Simulation summary

With r²SCAN, we obtain for RuRh3Ga4 (P4/mmm) a ΔE_f of -0.67 eV atom⁻¹.

Calculations on the yttrium titanium indium nitride Y2TiInN (P4/mmm) with r²SCAN yield a local magnetic moment on Y of 0.07 μB, a local magnetic moment on Ti of 0.86 μB, a local magnetic moment on In of -0.09 μB and a local magnetic moment on N of -0.09 μB.

Calculations on the yttrium rhodium silicide YRh2Si2 (I4/mmm) with r²SCAN yield an atomic volume of 16.2 Å3/atom.

Calculations on Yb2AmTaO6 (P21/c) with r²SCAN yield a bare plasma frequency ω_pl of 0.39 eV, an rms Fermi velocity ⟨v_F²⟩^(1/2) of 0.32 ×10⁵ m/s, a product of resistivity and mean free path of 114 ×10⁻¹⁶ Ω m², a minimum plasma frequency of 0.24 eV, a maximum Drude plasma frequency of 0.52 eV and a ρ_0λ along the best axis of 67.9 ×10⁻¹⁶ Ω m².

Calculations on Mg2SbO2(AsO4) (Cmcm) with r²SCAN yield an occupation n_5s per Sb atom of 1.6, a normalized first moment of the occupied Sb 5s projected density of states about the VBM of -6.10 eV, an occupation n_5p per Sb atom of 1.5, a normalized first moment of the occupied Sb 5p projected density of states about the VBM of -3.29 eV, an occupation n_4s per As atom of 0.5 and a normalized first moment of the occupied As 4s projected density of states about the VBM of -8.58 eV.

With r²SCAN+rVV10, we obtain for (CNS3Br)(AsF6) (P-1) an occupation n_2p per F atom of 5.6 and a normalized first moment of the occupied F 2p projected density of states about the VBM of -4.74 eV.

Calculations on Pt2Au (P-3m1) with r²SCAN yield a reflectivity at 450 nm of 64 %, a reflectivity at 550 nm of 69 %, a reflectivity at 633 nm of 73 % and a reflectivity at 650 nm of 73 %.

With r²SCAN, we obtain for Ag2GaBSe4 (I-4) a linear pressure coefficient of E_g of 68.9 meV/GPa, a calculated V(dE_g/dV) of -4.57 eV, a calculated rate of change of the minimum vertical gap with the natural logarithm of volume of -4.05 eV and a bulk modulus under hydrostatic loading of 66.3 GPa.

With r²SCAN, we obtain for intermetallic Ru2ZnSn (Fm-3m) a DOS(E_F) (with SOC) of 0.86 per eV per atom.

Calculations on half-doped LSMO (SrLaMn2O6) (I-42m) with r²SCAN+U yield a reflection dip wavelength λ_dip of 480 nm and a R at the reflectance dip of 7 %.

Calculations on the cesium magnesium manganese oxide CsMg4Mn6O15 (Im-3m) with HSE06 yield a calculated band gap of 0.00 eV.

With r²SCAN, we obtain for LaRu2GeAs (I4mm) a real part of the dielectric constant at a wavelength of 633 nm of 10 and an imaginary permittivity ε″ at 633 nm of 15.

Calculations on NaClO2 (C2/c) with r²SCAN yield a shear modulus of 14.2 GPa, an elastic modulus of 36.4 GPa, a ν of 0.28, a calculated density of 2.55 g cm⁻³, a bulk modulus under hydrostatic loading of 24.6 GPa and an elastic anisotropy (universal index) of 2.0. As measured, it has a density of 2.5 g/cm³.

Calculations on the sodium gold hafnium telluride NaAu3HfTe4 (P-43m) with r²SCAN+rVV10 yield a density of states effective mass for electrons of 0.15 mₑ, a conduction-band effective DOS at 300 K of 1.5e+18 cm⁻³, an energy of the next conduction band above the lowest one of 1.01 eV, a m_h* of 0.49 mₑ, a m_h* (DOS) of 1.0 mₑ and an effective density of states for holes at T = 300 K of 2.6e+19 cm⁻³.

Calculations on Ca3In2(SeO3)6 (R-3c) with r²SCAN yield an average electron effective mass of 1.40 mₑ.

Calculations on YHPo (P-6m2) with r²SCAN yield a density of states effective mass for electrons of 1.3 mₑ, a conduction-band effective DOS at 300 K of 3.7e+19 cm⁻³, an energy of the next conduction band above the lowest one of 0.00 eV, a m_h* of 0.28 mₑ, a m_h* (DOS) of 0.32 mₑ and an effective density of states for holes at T = 300 K of 4.6e+18 cm⁻³.